Simulation summary

Within r²SCAN, NaZrMnH6 (P3m1) is found to have a theoretical electronic band gap of 1.2 eV.
Within r2SCAN+rVV10, LiBePO<sub>4</sub> (Pna2<sub>1</sub>, orthorhombic) is found to have a static ε<sub>r</sub> of 5.
TiV2C (I4/mmm) (wavelength: 450, thickness: 10) was studied in PBE, from the optical spectrum, where its Drude plasma energy ħω_p equals 4.46 eV.
Within HSE06, K<sub>2</sub>UTiO<sub>6</sub> (Fm-3m, cubic) is found to have a theoretical electronic band gap of 3.5 eV.
In the lab, NaVO3 (β, metamunirite, Pnma) shows a density of 2.92 g/cm³ (calculated from unit cell, X-ray). NaVO<sub>3</sub> (Cc, monoclinic) was studied in r²SCAN, where its ρ<sub>calc</sub> equals 3.68 g cm⁻³ and its crystal binding energy relative to isolated atoms equals 5.30 eV/atom.
Within r2SCAN+rVV10, Tl2Te3 (C2/c) (gap: own, wavelength: 589, thickness: 500) is found to have a birefringence at 589 nm of 1.082.
MgAg<sub>2</sub> (Cmcm, orthorhombic) was studied in r²SCAN, where its ρ<sub>calc</sub> equals 7.52 g cm⁻³, its E<sub>hull</sub> (compound itself excluded from the hull) equals 10 meV/atom, its crystal binding energy relative to isolated atoms equals 2.63 eV/atom and its D(E<sub>F</sub>) equals 0.30 per eV per atom.
Within r²SCAN, ZnGeAsP (I2<sub>1</sub>2<sub>1</sub>2<sub>1</sub>, orthorhombic) is found to have a CBM effective mass of 0.19 m₀.
TaSbAs (C2/m, monoclinic) was studied in r²SCAN, where its formation enthalpy equals -0.3 eV/atom.
rock-salt AgBr was studied in r2SCAN+rVV10, where its lowest optic-mode frequency ω<sub>opt</sub>,min equals 92 cm^-1, its highest zone-centre vibrational frequency including the LO shift equals 133 cm^-1 and its frequency of Ag vibrating in phase with its periodic images equals 70 cm^-1.
CsTaO<sub>3</sub> (Pm-3m, cubic) was studied in HSE06, on the structure from r2SCAN, where its high-frequency dielectric constant (HSE06) equals 5.23.
Within r²SCAN, Nb5W (P4/mmm) is found to have a formation enthalpy of 0.0 eV/atom.
Within a learned potential, quasi-harmonic to first order, on a structure that the potential relaxed and DFT didn't, Ho<sub>2</sub>Yb<sub>7</sub>O<sub>10</sub> (Cmcm, orthorhombic) is found to have a coefficient of linear thermal expansion parallel to c at 300 K (machine learning force field) of 12.9 ppm/°C.
SmCo2N2 (I4/mmm) was studied in r²SCAN, where its cell volume per atom equals 12 Å^3/atom.
Within HSE06, Cs<sub>2</sub>S<sub>2</sub> (Immm, orthorhombic) is found to have a theoretical smallest direct gap of 2.95 eV.
Within r²SCAN, Na<sub>6</sub>HgC<sub>48</sub> (P-3m1, trigonal) is found to have a cell volume per atom of 13 Å^3/atom.